formula, symmetry, method, remark, magnetic moment per atom [Bohr magnetons per atom], lab value
LiNi₂Sn₂, "P-3m1, No. 164", r2SCAN, -, 0.00, -
B2 ScCu, -, r2SCAN, -, 0.00, -
zinc(II) oxide, "P6cc, No. 184", HSE06, -, 0.00, "ZnO (P63mc): saturation moment per atom = 0.0045 μB (298 K, defect-induced magnetism, 480 nm thick film, maximum versus thickness; bulk is diamagnetic, SQUID magnetometry)"
Pd3Be16Zn5, P-43m, revTPSS, -, 0.00, -
ScBeAlC₂, "P3m1, No. 156", r2SCAN, -, 0.00, -
NaTa7Sn2C6, R3m, r2SCAN, -, 0.00, -
ZnBe₃Se₄, "I-42m, No. 121", r2SCAN, -, 0.00, -
HgZn₃S₄, "I-42m, No. 121", r2SCAN, -, 0.00, -
MgWSiN₄, "R3, No. 146", r2SCAN, -, 0.00, -
Zn₂VO₄, "Imma, No. 74", r2SCAN, -, 0.00, -
Ti₃TaOs₅Ge, "P2₁/m, No. 11", r2SCAN, -, 0.00, -
Ba₈PdTa₁₆O₂₄(PO₃)(PO₄)₁₅, "R3, No. 146", r2SCAN, -, 0.00, -
HfSeS, P3m1, r2SCAN, -, 0.00, -
Pt₂BiSb, "Pbcm, No. 57", r2SCAN+rVV10, -, 0.00, -
Tc3Ge2As, Pnma, r2SCAN+rVV10, the magnetic order is undecided, 0.00, -
La2SiO3S2, I4/m, r2SCAN, -, 0.00, -
PbLa₂S₄, "I-42d, No. 122", r2SCAN, -, 0.00, -
OsIrAl₃, "I4mm, No. 107", r2SCAN, -, 0.00, -
NiPtAl₂, "P4/mmm, No. 123", r2SCAN, -, 0.00, -
PbBi, "Cmcm, No. 63", r2SCAN+rVV10, -, 0.00, -
Ca2Ta3C5, P2/m, r2SCAN, -, 0.00, -
SnIr2Te2S, P21, r2SCAN+rVV10, -, 0.00, -
K₃Sc₇Zr₃S₁₅, "Cm, No. 8", PBEsol, -, 0.00, -
Zn23Cr7TiSnN32, Cm, r2SCAN, -, 0.00, -